First-principles data

crystal & symmetry & method & result \\
\hline
GeAsTe$_3$ & #11 & r2SCAN+rVV10 & 4p orbital population per As atom (occupied states) 3.0; mean energy of the filled arsenic 4p states measured from the Fermi level -4.27 eV; 5s orbital population per Te atom (occupied states) 1.8; mean energy of the filled tellurium 5s states measured from the Fermi level -11.04 eV; 5p orbital population per Te atom (occupied states) 4.1; mean energy of the filled tellurium 5p states measured from the Fermi level -2.67 eV \\
Tc$_2$P$_3$ & #12 & r2SCAN meta-GGA & 4d orbital population per Tc atom (occupied states) 6.2; mean energy of the filled technetium 4d states measured from the Fermi level -3.37 eV; 3p orbital population per P atom (occupied states) 3.3; mean energy of the filled phosphorus 3p states measured from the Fermi level -4.74 eV \\
SrPb(OH)$_2$Br$_2$ & #8 & r2SCAN meta-GGA & 6s orbital population per Pb atom (occupied states) 1.9; Pb 6s-band center vs. VBM (occupied states) -5.59 eV; 6p orbital population per Pb atom (occupied states) 1.0; Pb 6p-band center vs. VBM (occupied states) -2.46 eV; 2p orbital population per O atom (occupied states) 5.1; O 2p-band center vs. VBM (occupied states) -2.85 eV \\
K$_2$Ni$_3$F$_8$ & #12 & r2SCAN+U & 3p orbital population per K atom (occupied states) 6.0; K 3p-band center vs. VBM (occupied states) -10.57 eV; 3d orbital population per Ni atom (occupied states) 8.1; Ni 3d-band center vs. VBM (occupied states) -1.72 eV; 2p orbital population per F atom (occupied states) 5.8; F 2p-band center vs. VBM (occupied states) -2.88 eV \\
YZn$_9$Al$_2$ & #141 & r2SCAN meta-GGA & 4d orbital population per Y atom (occupied states) 2.8; mean energy of the filled yttrium 4d states measured from the Fermi level -2.59 eV; 3d orbital population per Zn atom (occupied states) 10; mean energy of the filled zinc 3d states measured from the Fermi level -8.20 eV; 3p orbital population per Al atom (occupied states) 3.5; mean energy of the filled aluminum 3p states measured from the Fermi level -4.29 eV \\
Ce6PuCoSn2 & Fm-3m & r2SCAN meta-GGA & 5d orbital population per Ce atom (occupied states) 2.4; mean energy of the filled cerium 5d states measured from the Fermi level -1.73 eV; 4f orbital population per Ce atom (occupied states) 1.1; mean energy of the filled cerium 4f states measured from the Fermi level -0.75 eV; 6d orbital population per Pu atom (occupied states) 2.1; mean energy of the filled plutonium 6d states measured from the Fermi level -2.01 eV \\
Sc$_3$As & #62 & r2SCAN meta-GGA & 3d orbital population per Sc atom (occupied states) 1.9; mean energy of the filled scandium 3d states measured from the Fermi level -1.23 eV; 4s orbital population per As atom (occupied states) 1.6; mean energy of the filled arsenic 4s states measured from the Fermi level -11.60 eV; 4p orbital population per As atom (occupied states) 4.1; mean energy of the filled arsenic 4p states measured from the Fermi level -3.69 eV \\
CaCu3Cr2Sb2O12 & Pn-3 & r2SCAN+U & 3d orbital population per Cu atom (occupied states) 9.2; Cu 3d-band center vs. VBM (occupied states) -3.83 eV; 3d orbital population per Cr atom (occupied states) 4.1; Cr 3d-band center vs. VBM (occupied states) -2.44 eV; 5s orbital population per Sb atom (occupied states) 0.7; Sb 5s-band center vs. VBM (occupied states) -9.16 eV \\
Y$_8$Pd$_2$Pt & #12 & r2SCAN meta-GGA & 4d orbital population per Y atom (occupied states) 2.0; mean energy of the filled yttrium 4d states measured from the Fermi level -1.50 eV; 4d orbital population per Pd atom (occupied states) 9.2; mean energy of the filled palladium 4d states measured from the Fermi level -3.38 eV; 5d orbital population per Pt atom (occupied states) 8.9; mean energy of the filled platinum 5d states measured from the Fermi level -3.69 eV \\
LaZn & Pmma & r2SCAN meta-GGA & 5d orbital population per La atom (occupied states) 2.7; mean energy of the filled lanthanum 5d states measured from the Fermi level -1.60 eV; 4f orbital population per La atom (occupied states) 0.2; mean energy of the filled lanthanum 4f states measured from the Fermi level -0.96 eV; 3d orbital population per Zn atom (occupied states) 9.9; mean energy of the filled zinc 3d states measured from the Fermi level -7.19 eV \\
C10H20N6NiO8S2 & P-1 & r2SCAN+rVV10 & 3d orbital population per Ni atom (occupied states) 8.7; Ni 3d-band center vs. VBM (occupied states) -1.22 eV; 2p orbital population per C atom (occupied states) 2.2; C 2p-band center vs. VBM (occupied states) -6.10 eV; 2p orbital population per O atom (occupied states) 4.7; O 2p-band center vs. VBM (occupied states) -4.47 eV \\
Y$_2$PdAl$_6$Si$_4$ & #166 & r2SCAN meta-GGA & 3p orbital population per Si atom (occupied states) 3.2; mean energy of the filled silicon 3p states measured from the Fermi level -3.36 eV \\